First-principles data

With r²SCAN+rVV10, we obtain for P substituting for Se (next to 3 Ti) in TiSn2S2Se4 (space group P-3m1) (1 in 16) (remark: doubtful: the moment doesn't fit the electron count, so bands are partly filled on this k-mesh) a cell spin magnetic moment of 0.556 μB and a maximum local spin moment of 0.092 μB.
With r²SCAN, we obtain for substitutional Te on the Br site (TeBr) (site 2 of 2) in CaHBr2 (space group P-1, no. 2) (1 in 16) a cell spin magnetic moment of 1 μB and a maximum local spin moment of 0.640 μB.
With GGA-PBEsol, we obtain for substitutional Fe on the Cu site (FeCu) in delafossite CuScO2 (space group R-3m, no. 166) (1 in 7) a cell spin magnetic moment of 3 μB and a maximum local spin moment of 2.646 μB.
Calculations on substitutional Te on the Fe site (TeFe) in FeLa2LiO6 (space group R-3, no. 148) (1 in 4) with GGA-PBEsol (remark: not the ground state) yield a cell spin magnetic moment of 8 μB and a maximum local spin moment of 2.043 μB.
Calculations on substitutional As on the O site (AsO) in Föppl-structure dilithium peroxide (2.78% As) with GGA-PBEsol yield a cell spin magnetic moment of 1 μB and a maximum local spin moment of 0.160 μB.
With r²SCAN+D4, we obtain for a neutral B vacancy defect (VB) in Be3Sr3NaB3O9F4 (space group R3m, no. 160) (46-atom cell) (remark: doubtful: the run may have ended in a false, metastable or unconverged electronic or spin state) a cell spin magnetic moment of 3 μB.
With r²SCAN+rVV10, we obtain for substitutional Co on the Ru site (CoRu) in NiRu2Ba3O9 (space group P-3m1, no. 164) (1 in 4) (remark: not the ground state) a cell spin magnetic moment of 17 μB and a maximum local spin moment of 3.080 μB.
With GGA-PBEsol, we obtain for substitutional P on the O site (PO) (6-fold site) in NpNa4O5 (space group I4/m, no. 87) (1 in 20) a cell spin magnetic moment of 3 μB and a maximum local spin moment of 0.918 μB.
Calculations on a neutral Ba vacancy defect (VBa) in AgBa2O6I (space group R-3, no. 148) (40-atom cell) with GGA-PBEsol (remark: doubtful: the moment doesn't fit the electron count, so bands are partly filled on this k-mesh) yield a cell spin magnetic moment of 0.736 μB and a maximum local spin moment of 0.080 μB.
With r²SCAN+rVV10, we obtain for Rb substituting for Tl (8-fold site) in Tl3CoCl5 (space group I4/mcm) (1 in 12) a cell spin magnetic moment of 12 μB and a maximum local spin moment of 2.524 μB.
With GGA-PBEsol, we obtain for a neutral Cr vacancy defect (VCr) (site 2 of 2) in HfCr2CaO6 (space group R3, no. 146) (40-atom cell) a cell spin magnetic moment of 0.000 μB and a maximum local spin moment of 2.315 μB.
Calculations on substitutional Ti on the Zr site (TiZr) in AlZrSr2O6 (space group Fm-3m, no. 225) (1 in 4) with HSE (remark: doubtful) yield a cell spin magnetic moment of 4 μB.